Q: What does DFT-LDA give for the (100) surface of K2PtH4 (I4/mmm) (14.2 Å film)?
A: The electron affinity is 2.68 eV.

Task: estimate the GGA-PBE result for the (112̄0) surface plane of PbSSeSn (P3m1, no. 156) (8.2 Å slab).
Answer: electron affinity 3.85 eV

Task: estimate the PW91 result for the (100) surface of In3P2Sb (I-4m2) (8.6 Å film).
Answer: electron affinity 4.00 eV

Q: What does rSCAN give for the (110) surface plane of gallium phosphide (13.5 Å slab)?
A: The electron affinity is 4.42 eV.
When it is measured, the electron affinity is 3.45 eV (single crystal, (110) face, cleaved surface, approximate preliminary value, photoemission).

Q: What does RPBE+D3(BJ) give for the (11-20) surface of HgZnTe2 (P3m1) (8.9 Å film)?
A: The electron affinity is 3.48 eV.

Q: What does r2SCAN+rVV10 give for a nanosheet of Ge₂Sb₂Se₅ (P3̄m1, no. 164) (2-layer stack)?
A: The electron affinity is 4.61 eV.

Q: What does PBEsol+D3(BJ) give for the (11-20) surface of CdZnSSe (P3m1) (8.2 Å film)?
A: The electron affinity is 4.19 eV.

Q: What does r2SCAN+rVV10 give for a nanosheet of scandium(III) telluride (R3̄m, no. 166) (2-layer stack)?
A: The electron affinity is 4.92 eV.